DFT results

Within DFT (r2SCAN), K2NiF4-type ZnK2F4 is found to have an electrons per atom (filled shells, K 3p) of 6.0, a band centre from the valence band top (filled shells, K 3p) of -10.94 eV, an electrons per atom (filled shells, Zn 3d) of 10, a band centre from the valence band top (filled shells, Zn 3d) of -3.20 eV, an electrons per atom (filled shells, F 2p) of 5.8 and a band centre from the valence band top (filled shells, F 2p) of -2.42 eV. Within DFT (r2SCAN), orthorhombic Ga6Sc2Ca in Immm, #71 is found to have an electrons per atom (filled shells, Sc 3d) of 1.9, a band centre from the Fermi level (filled shells, Sc 3d) of -1.95 eV, an electrons per atom (filled shells, Ga 4s) of 1.1, a band centre from the Fermi level (filled shells, Ga 4s) of -6.92 eV, an electrons per atom (filled shells, Ga 4p) of 2.4 and a band centre from the Fermi level (filled shells, Ga 4p) of -2.95 eV. CH6ClN2NaO2 in Pmn21 was studied in r2SCAN+rVV10, where its electrons per atom (filled shells, C 2p) equals 1.6, its band centre from the valence band top (filled shells, C 2p) equals -5.69 eV, its electrons per atom (filled shells, O 2p) equals 4.9, its band centre from the valence band top (filled shells, O 2p) equals -2.94 eV, its electrons per atom (filled shells, N 2p) equals 4.2 and its band centre from the valence band top (filled shells, N 2p) equals -4.64 eV. Tl2Ni(SeO4)2·6H2O in P21/c was studied in r2SCAN+U, where its electrons per atom (filled shells, H 1s) equals 0.4, its band centre from the valence band top (filled shells, H 1s) equals -7.03 eV, its electrons per atom (filled shells, Se 4p) equals 1.4, its band centre from the valence band top (filled shells, Se 4p) equals -5.39 eV, its electrons per atom (filled shells, O 2p) equals 4.9 and its band centre from the valence band top (filled shells, O 2p) equals -3.10 eV. Ca3PN in Pm-3m was studied in DFT (r2SCAN), where its electrons per atom (filled shells, P 3p) equals 4.9, its band centre from the valence band top (filled shells, P 3p) equals -1.72 eV, its electrons per atom (filled shells, N 2p) equals 5.0 and its band centre from the valence band top (filled shells, N 2p) equals -1.58 eV. monoclinic C2H4AgN3S2 in P21/c, #14 was studied in r2SCAN+rVV10, where its electrons per atom (filled shells, Ag 4d) equals 9.9, its band centre from the valence band top (filled shells, Ag 4d) equals -3.03 eV, its electrons per atom (filled shells, C 2p) equals 2.0, its band centre from the valence band top (filled shells, C 2p) equals -5.51 eV, its electrons per atom (filled shells, N 2p) equals 3.9 and its band centre from the valence band top (filled shells, N 2p) equals -5.51 eV. Within DFT (r2SCAN), La2Pt4GeSb3 in P-4m2 is found to have an electrons per atom (filled shells, La 5d) of 2.2, a band centre from the Fermi level (filled shells, La 5d) of -2.68 eV, an electrons per atom (filled shells, La 4f) of 0.2, a band centre from the Fermi level (filled shells, La 4f) of -1.84 eV, an electrons per atom (filled shells, Pt 5d) of 9.1 and a band centre from the Fermi level (filled shells, Pt 5d) of -3.78 eV. Within r2SCAN+rVV10, tetragonal HfRb2Br5F in I4mm, #107 is found to have an electrons per atom (filled shells, F 2p) of 5.5 and a band centre from the valence band top (filled shells, F 2p) of -4.22 eV. monoclinic Zn2Au4Pd3 in C2/m, #12 was studied in DFT (r2SCAN), where its electrons per atom (filled shells, Pd 4d) equals 9.5, its band centre from the Fermi level (filled shells, Pd 4d) equals -2.51 eV, its electrons per atom (filled shells, Au 5d) equals 9.8, its band centre from the Fermi level (filled shells, Au 5d) equals -4.32 eV, its electrons per atom (filled shells, Zn 3d) equals 10 and its band centre from the Fermi level (filled shells, Zn 3d) equals -7.38 eV. monoclinic Ag5S2F2 in C2/m, #12 was studied in DFT (r2SCAN), where its electrons per atom (filled shells, Ag 4d) equals 9.8, its band centre from the Fermi level (filled shells, Ag 4d) equals -3.44 eV, its electrons per atom (filled shells, S 3p) equals 4.8, its band centre from the Fermi level (filled shells, S 3p) equals -3.44 eV, its electrons per atom (filled shells, F 2p) equals 5.7 and its band centre from the Fermi level (filled shells, F 2p) equals -4.26 eV. Within r2SCAN+rVV10, monoclinic As2Se2S in C2/m, #12 is found to have an electrons per atom (filled shells, As 4s) of 1.9, a band centre from the valence band top (filled shells, As 4s) of -10.36 eV, an electrons per atom (filled shells, As 4p) of 2.7, an electrons per atom (filled shells, Se 4p) of 4.3, a band centre from the valence band top (filled shells, Se 4p) of -2.89 eV and an electrons per atom (filled shells, S 3p) of 4.5. Within DFT (r2SCAN), trigonal PtSrSbO6 in P312, #149 is found to have an electrons per atom (filled shells, Pt 5d) of 7.3, a band centre from the Fermi level (filled shells, Pt 5d) of -4.23 eV, an electrons per atom (filled shells, Sb 5s) of 0.7, a band centre from the Fermi level (filled shells, Sb 5s) of -7.99 eV, an electrons per atom (filled shells, Sb 5p) of 1.0 and a band centre from the Fermi level (filled shells, Sb 5p) of -4.93 eV. ZrRh4Zn2In in P4/mmm was studied in DFT (r2SCAN), where its electrons per atom (filled shells, In 5s) equals 1.1, its band centre from the Fermi level (filled shells, In 5s) equals -6.68 eV, its electrons per atom (filled shells, In 5p) equals 2.4 and its band centre from the Fermi level (filled shells, In 5p) equals -3.72 eV. Within DFT (r2SCAN), Hf4NiRu3 in Pmmm is found to have an electrons per atom (filled shells, Hf 5d) of 2.9, a band centre from the Fermi level (filled shells, Hf 5d) of -2.98 eV, an electrons per atom (filled shells, Ni 3d) of 8.7, a band centre from the Fermi level (filled shells, Ni 3d) of -2.70 eV, an electrons per atom (filled shells, Ru 4d) of 7.4 and a band centre from the Fermi level (filled shells, Ru 4d) of -2.91 eV. Within r2SCAN+U, trigonal PuCoNaCl6 in P-31c, #163 is found to have an electrons per atom (filled shells, Co 3d) of 7.2, a band centre from the valence band top (filled shells, Co 3d) of -3.97 eV, an electrons per atom (filled shells, Pu 6d) of 1.7, an electrons per atom (filled shells, Pu 5f) of 5.2, a band centre from the valence band top (filled shells, Pu 5f) of -0.55 eV and an electrons per atom (filled shells, Cl 3p) of 5.5. rhombohedral Sc2PS in R-3m, #166 was studied in DFT (r2SCAN), where its electrons per atom (filled shells, Sc 3d) equals 1.9, its band centre from the Fermi level (filled shells, Sc 3d) equals -3.54 eV, its electrons per atom (filled shells, P 3p) equals 4.1, its band centre from the Fermi level (filled shells, P 3p) equals -3.57 eV, its electrons per atom (filled shells, S 3p) equals 4.8 and its band centre from the Fermi level (filled shells, S 3p) equals -5.21 eV. Within DFT (r2SCAN), hexagonal SnLa3LiS7 in P63, #173 is found to have an electrons per atom (filled shells, S 3p) of 4.7 and a band centre from the valence band top (filled shells, S 3p) of -1.85 eV. orthorhombic WV2SnO8 in Cmmm, #65 was studied in r2SCAN+U, where its electrons per atom (filled shells, W 5d) equals 2.9, its band centre from the valence band top (filled shells, W 5d) equals -6.38 eV, its electrons per atom (filled shells, O 2p) equals 5.0 and its band centre from the valence band top (filled shells, O 2p) equals -4.46 eV. Y2HfAlN in P4/mmm was studied in DFT (r2SCAN), where its electrons per atom (filled shells, Y 4d) equals 2.0, its band centre from the Fermi level (filled shells, Y 4d) equals -2.30 eV, its electrons per atom (filled shells, Hf 5d) equals 2.6, its band centre from the Fermi level (filled shells, Hf 5d) equals -2.23 eV, its electrons per atom (filled shells, Al 3p) equals 2.4 and its band centre from the Fermi level (filled shells, Al 3p) equals -1.96 eV. Cu2AgAu2 in P4/mbm was studied in DFT (r2SCAN), where its electrons per atom (filled shells, Cu 3d) equals 9.8, its band centre from the Fermi level (filled shells, Cu 3d) equals -2.50 eV, its electrons per atom (filled shells, Ag 4d) equals 9.9, its band centre from the Fermi level (filled shells, Ag 4d) equals -4.49 eV, its electrons per atom (filled shells, Au 5d) equals 9.8 and its band centre from the Fermi level (filled shells, Au 5d) equals -4.72 eV. tetragonal ZnNi3Ca2As4 in P-4m2, #115 was studied in DFT (r2SCAN), where its electrons per atom (filled shells, As 4p) equals 4.1 and its band centre from the Fermi level (filled shells, As 4p) equals -4.07 eV. tetragonal GaIn2Mg9 in P4/mmm, #123 was studied in DFT (r2SCAN), where its electrons per atom (filled shells, In 5s) equals 1.7, its band centre from the Fermi level (filled shells, In 5s) equals -5.60 eV, its electrons per atom (filled shells, In 5p) equals 3.5, its band centre from the Fermi level (filled shells, In 5p) equals -2.50 eV, its electrons per atom (filled shells, Ga 4s) equals 1.7 and its band centre from the Fermi level (filled shells, Ga 4s) equals -6.08 eV. Within DFT (r2SCAN), tetragonal RhNiSi2 in P4mm, #99 is found to have an electrons per atom (filled shells, Ni 3d) of 8.9, a band centre from the Fermi level (filled shells, Ni 3d) of -2.27 eV, an electrons per atom (filled shells, Rh 4d) of 8.4, a band centre from the Fermi level (filled shells, Rh 4d) of -3.36 eV, an electrons per atom (filled shells, Si 3p) of 2.7 and a band centre from the Fermi level (filled shells, Si 3p) of -4.75 eV. Within DFT (r2SCAN), SrCaSi3 in Cmcm is found to have an electrons per atom (filled shells, Si 3p) of 3.4 and a band centre from the Fermi level (filled shells, Si 3p) of -3.47 eV. Within r2SCAN+U, Rb2TlPuCl6 in P21/c is found to have an electrons per atom (filled shells, Rb 4p) of 6.0, a band centre from the valence band top (filled shells, Rb 4p) of -10.17 eV, an electrons per atom (filled shells, Tl 6s) of 1.9, a band centre from the valence band top (filled shells, Tl 6s) of -3.91 eV, an electrons per atom (filled shells, Tl 6p) of 0.7 and an electrons per atom (filled shells, Pu 6d) of 1.8. monoclinic SnIn3Rh2Ca2 in Cm, #8 was studied in DFT (r2SCAN), where its electrons per atom (filled shells, Rh 4d) equals 8.6, its band centre from the Fermi level (filled shells, Rh 4d) equals -2.12 eV, its electrons per atom (filled shells, In 5s) equals 1.2, its band centre from the Fermi level (filled shells, In 5s) equals -5.74 eV, its electrons per atom (filled shells, In 5p) equals 2.3 and its band centre from the Fermi level (filled shells, In 5p) equals -2.69 eV. rhombohedral Pb2AgRbBr6 in R3, #146 was studied in r2SCAN+rVV10, where its electrons per atom (filled shells, Rb 4p) equals 6.0, its band centre from the valence band top (filled shells, Rb 4p) equals -9.88 eV, its electrons per atom (filled shells, Ag 4d) equals 9.9, its band centre from the valence band top (filled shells, Ag 4d) equals -1.85 eV, its electrons per atom (filled shells, Pb 6s) equals 2.0 and its band centre from the valence band top (filled shells, Pb 6s) equals -6.80 eV. Cs6CaCl8 in R-3 was studied in r2SCAN+rVV10, where its electrons per atom (filled shells, Cs 5p) equals 6.0, its band centre from the valence band top (filled shells, Cs 5p) equals -6.08 eV, its electrons per atom (filled shells, Cl 3p) equals 5.8 and its band centre from the valence band top (filled shells, Cl 3p) equals -0.66 eV. Within DFT (r2SCAN), Fe3PdSb8 in P2/m is found to have an electrons per atom (filled shells, Sb 5p) of 3.3 and a band centre from the Fermi level (filled shells, Sb 5p) of -3.27 eV. Within r2SCAN+U, monoclinic CeRb2CsF6 in P21/c, #14 is found to have an electrons per atom (filled shells, Cs 5p) of 5.9, a band centre from the valence band top (filled shells, Cs 5p) of -9.16 eV, an electrons per atom (filled shells, Rb 4p) of 6.0, a band centre from the valence band top (filled shells, Rb 4p) of -11.66 eV, an electrons per atom (filled shells, Ce 5d) of 1.0 and a band centre from the valence band top (filled shells, Ce 5d) of -5.80 eV. Within r2SCAN+rVV10, K2PuZrTe4 in P2/m is found to have an electrons per atom (filled shells, K 3p) of 6.0, a band centre from the Fermi level (filled shells, K 3p) of -15.06 eV, an electrons per atom (filled shells, Pu 6d) of 2.1, an electrons per atom (filled shells, Pu 5f) of 5.5, a band centre from the Fermi level (filled shells, Pu 5f) of -0.97 eV and an electrons per atom (filled shells, Zr 4d) of 2.8. Within DFT (r2SCAN), HfPt2Zn in I4/mmm is found to have an electrons per atom (filled shells, Hf 5d) of 3.2, a band centre from the Fermi level (filled shells, Hf 5d) of -3.82 eV, an electrons per atom (filled shells, Pt 5d) of 9.0, a band centre from the Fermi level (filled shells, Pt 5d) of -4.45 eV, an electrons per atom (filled shells, Zn 3d) of 9.9 and a band centre from the Fermi level (filled shells, Zn 3d) of -8.12 eV.